First-principles data

crystal	system	functional	remark	result
a-Si$_{3}$N$_{4}$ surface at coverages of 4.3 nm⁻² for NH$_{2}$ and 4.3 nm⁻² for NH	surface N atom (bonded to 3 Si; 3.6 Å below the adsorbate-free surface's top heavy atom) beside intact adsorbed Sn(NMe2)4, θ = 0.86 nm⁻²	HSE06 ΔSCF on r²SCAN+rVV10 geometries	its lab check passed, but had no case like this; one small patch, and a learned potential made the glass; the surface is metastable, as it has a lower form; partly dissociated, with a bond stretched by over 18%; a bond of the surface opens	N 1s core ionization energy (relative to the vacuum level of the surface with no adsorbate, calibrated using one experimental peak) 401.30 eV; N 1s BE shift from the substrate signal 0.23 eV
α-cristobalite SiO2(101) with 4.9 Si-CH3 per nm²	N atom (in C4H12N2Sn, which has no bond to the surface; bonded to 2 C and Sn; one of 2 alike) of reacted Sn(NMe2)4 (split into C7H21N3Sn (with CH3 from the slab, with no bond to the surface) and C2H6N (on Si)), coverage 0.61 per nm²	r²SCAN ΔSCF on r²SCAN+rVV10 geometries	its lab check passed, but had no case like this; other products may be lower	N 1s core ionization energy (relative to the vacuum level of the surface with no adsorbate, calibrated using one experimental peak) 402.00 eV
bare NiAl (110) substrate	N atom (bonded to 2 H and C, and to Al of the surface) of intact adsorbed tBuNH2, θ = 1.08 nm⁻²	r²SCAN ΔSCF on r²SCAN+rVV10 geometries	its lab check passed, but had no case like this	N 1s core-level binding energy relative to E$_{F}$ (calibrated against one experimental peak) 399.86 eV
Ru(0001) slab with an ordered (2×2) overlayer of O adatoms in threefold hcp positions (¼ monolayer)	N atom (in C6H18N3Sn; bonded to 2 C and Sn; N-C 1.41 to 1.45 Å, N-Sn 2.12 Å) of reacted Sn(NMe2)4 (split into C6H18N3Sn (on Ru) and C2H6N (on Ru)), θ = 0.99 nm⁻²	RPBE ΔSCF on r²SCAN+rVV10 geometries	its lab check passed, but had no case like this; other products may be lower	N 1s core-level binding energy relative to E$_{F}$ (calibrated against one experimental peak) 397.59 eV